Simulation summary

crystal, symmetry, system, functional, cleavage energy [J/m^2]
CrSCl (chromium sulfide chloride), P3m1, "nanosheet, 2 layers", DFT (LDA), 0.2
Br2 S2 Zr1, C2/m, "nanosheet, 1 layer", HSE06+D3, 0.2